{"formula": "amorphous Fe50Co39B11 (at.%)", "xc": "DFT (r2SCAN)", "remark": "a learned potential made the glass", "mass density (ρ) [g/cm³]": 7.939, "mean coordination number ⟨r⟩": 12.6, "average bond distance [Å]": 2.504, "energy of formation from the elements [eV per atom]": 0.0399}
{"formula": "amorphous ZnO–In2O3–SnO2 (54.2 mol% ZnO, 20.5 mol% In2O3, 25.3 mol% SnO2)", "xc": "r2SCAN+rVV10", "remark": "a learned potential made the glass", "mass density (ρ) [g/cm³]": 6.403, "modulus of elasticity in tension [GPa]": 103, "⟨CN_cation⟩": 5.12, "average bond distance [Å]": 2.076, "energy of formation from the elements [eV per atom]": -1.69}
{"formula": "amorphous (HfO2)0.545(La2O3)0.201(Al2O3)0.097(ZrO2)0.156", "xc": "r2SCAN+rVV10", "remark": "a learned potential made the glass", "mass density (ρ) [g/cm³]": 7.139, "modulus of elasticity in tension [GPa]": 118, "⟨CN_cation⟩": 6.29, "average bond distance [Å]": 2.222, "energy of formation from the elements [eV per atom]": -3.69}
{"formula": "amorphous (SiO2)0.779(B2O3)0.163(BaO)0.058", "xc": "r2SCAN+rVV10", "remark": "a learned potential made the glass", "mass density (ρ) [g/cm³]": 2.336, "modulus of elasticity in tension [GPa]": 51.1, "⟨CN_cation⟩": 3.87, "average bond distance [Å]": 1.683, "energy of formation from the elements [eV per atom]": -2.87}
{"formula": "amorphous Ge9As20Te31Se40 (at.%)", "xc": "r2SCAN+rVV10", "remark": "a learned potential made the glass", "mass density (ρ) [g/cm³]": 4.820, "modulus of elasticity in tension [GPa]": 16.3, "mean coordination number ⟨r⟩": 2.41, "average bond distance [Å]": 2.523, "energy of formation from the elements [eV per atom]": -0.0147}
{"formula": "amorphous Si94Ti6 oxynitride with 37% N", "xc": "a learned potential", "mass density (ρ) [g/cm³]": 2.647, "atomic density [atoms/nm³]": 77.87, "⟨CN_cation⟩": 4.031}
{"formula": "amorphous As28Ge28Te23Se21", "xc": "r2SCAN+rVV10", "remark": "a learned potential made the glass", "mass density (ρ) [g/cm³]": 4.962, "modulus of elasticity in tension [GPa]": 24.6, "mean coordination number ⟨r⟩": 2.83, "average bond distance [Å]": 2.520, "energy of formation from the elements [eV per atom]": -0.00129}
{"formula": "amorphous Ni60Co21Ta19", "xc": "DFT (r2SCAN)", "remark": "a learned potential made the glass", "mass density (ρ) [g/cm³]": 11.35, "mean coordination number ⟨r⟩": 12.3, "average bond distance [Å]": 2.565, "energy of formation from the elements [eV per atom]": -0.0520}
{"formula": "amorphous Ag18Sb7Se75 (at.%)", "xc": "r2SCAN+rVV10", "remark": "a learned potential made the glass", "mass density (ρ) [g/cm³]": 5.465, "modulus of elasticity in tension [GPa]": 22.7, "average bond distance [Å]": 2.595, "energy of formation from the elements [eV per atom]": 0.0185}
{"formula": "amorphous Sn56Zn29W15 oxide", "xc": "r2SCAN+rVV10", "remark": "a learned potential made the glass", "mass density (ρ) [g/cm³]": 6.481, "modulus of elasticity in tension [GPa]": 108, "⟨CN_cation⟩": 5.42, "average bond distance [Å]": 2.017, "energy of formation from the elements [eV per atom]": -1.81}
{"formula": "amorphous Hf0.52Sr0.39Y0.09O1.41N0.11", "xc": "r2SCAN+rVV10", "remark": "a learned potential made the glass", "mass density (ρ) [g/cm³]": 7.020, "modulus of elasticity in tension [GPa]": 100, "⟨CN_cation⟩": 6.11, "average bond distance [Å]": 2.309, "energy of formation from the elements [eV per atom]": -3.42}
{"formula": "amorphous Al2O3–B2O3 (70 mol% Al2O3, 30 mol% B2O3)", "xc": "r2SCAN+rVV10", "remark": "a learned potential made the glass", "mass density (ρ) [g/cm³]": 2.845, "modulus of elasticity in tension [GPa]": 125, "⟨CN_cation⟩": 4.22, "average bond distance [Å]": 1.723, "energy of formation from the elements [eV per atom]": -3.01}
{"formula": "amorphous Ag11Se89 (at.%)", "xc": "r2SCAN+rVV10", "remark": "a learned potential made the glass", "mass density (ρ) [g/cm³]": 4.870, "modulus of elasticity in tension [GPa]": 17.9, "mean coordination number ⟨r⟩": 2.57, "average bond distance [Å]": 2.481, "energy of formation from the elements [eV per atom]": 0.0841}
{"formula": "amorphous Hf36Al35Zr29 oxynitride with 38% N", "xc": "r2SCAN+rVV10", "remark": "a learned potential made the glass", "mass density (ρ) [g/cm³]": 6.587, "modulus of elasticity in tension [GPa]": 156, "⟨CN_cation⟩": 5.38, "average bond distance [Å]": 2.059, "energy of formation from the elements [eV per atom]": -2.73}
{"formula": "amorphous B59P23Al18 oxide", "xc": "r2SCAN+rVV10", "remark": "a learned potential made the glass", "mass density (ρ) [g/cm³]": 2.172, "modulus of elasticity in tension [GPa]": 42.6, "⟨CN_cation⟩": 3.53, "average bond distance [Å]": 1.499, "energy of formation from the elements [eV per atom]": -2.59}
{"formula": "amorphous Si69Ca31 oxynitride with 35% N", "xc": "r2SCAN+rVV10", "remark": "a learned potential made the glass", "mass density (ρ) [g/cm³]": 2.844, "modulus of elasticity in tension [GPa]": 112, "⟨CN_cation⟩": 4.66, "average bond distance [Å]": 1.990, "energy of formation from the elements [eV per atom]": -2.44}
{"formula": "amorphous (In2O3)0.242(SnO2)0.484(GeO2)0.273", "xc": "r2SCAN+rVV10", "remark": "a learned potential made the glass", "mass density (ρ) [g/cm³]": 6.240, "modulus of elasticity in tension [GPa]": 115, "⟨CN_cation⟩": 5.56, "average bond distance [Å]": 2.060, "energy of formation from the elements [eV per atom]": -1.77}
{"formula": "amorphous Ge5Te72Se23", "xc": "r2SCAN+rVV10", "remark": "a learned potential made the glass", "mass density (ρ) [g/cm³]": 5.417, "modulus of elasticity in tension [GPa]": 18.6, "mean coordination number ⟨r⟩": 2.29, "average bond distance [Å]": 2.707, "energy of formation from the elements [eV per atom]": 0.0769}
{"formula": "amorphous (Ta2O5)0.399(ZrO2)0.601", "xc": "r2SCAN+rVV10", "remark": "a learned potential made the glass", "mass density (ρ) [g/cm³]": 6.982, "modulus of elasticity in tension [GPa]": 118, "⟨CN_cation⟩": 6.08, "average bond distance [Å]": 2.042, "energy of formation from the elements [eV per atom]": -3.27}
{"formula": "amorphous Ta63Ga37 oxide", "xc": "r2SCAN+rVV10", "remark": "a learned potential made the glass", "mass density (ρ) [g/cm³]": 6.745, "modulus of elasticity in tension [GPa]": 88.5, "⟨CN_cation⟩": 5.19, "average bond distance [Å]": 1.933, "energy of formation from the elements [eV per atom]": -2.70}
{"formula": "amorphous Ge42As13Se45", "xc": "r2SCAN+rVV10", "remark": "a learned potential made the glass", "mass density (ρ) [g/cm³]": 4.699, "modulus of elasticity in tension [GPa]": 29.5, "mean coordination number ⟨r⟩": 2.97, "average bond distance [Å]": 2.454, "energy of formation from the elements [eV per atom]": -0.0977}
{"formula": "amorphous Si33Te49Se18 (at.%)", "xc": "r2SCAN+rVV10", "remark": "a learned potential made the glass", "mass density (ρ) [g/cm³]": 4.060, "modulus of elasticity in tension [GPa]": 14.8, "mean coordination number ⟨r⟩": 2.69, "average bond distance [Å]": 2.477, "energy of formation from the elements [eV per atom]": -0.0895}
{"formula": "amorphous (SiO2)0.571(BaO)0.286(P2O5)0.143", "xc": "r2SCAN+rVV10", "remark": "a learned potential made the glass", "mass density (ρ) [g/cm³]": 3.302, "modulus of elasticity in tension [GPa]": 46.3, "⟨CN_cation⟩": 4.96, "average bond distance [Å]": 2.069, "energy of formation from the elements [eV per atom]": -2.93}
{"formula": "amorphous Ni62Zr21Fe17", "xc": "DFT (r2SCAN)", "remark": "a learned potential made the glass", "mass density (ρ) [g/cm³]": 8.218, "mean coordination number ⟨r⟩": 12.1, "average bond distance [Å]": 2.637, "energy of formation from the elements [eV per atom]": -0.181}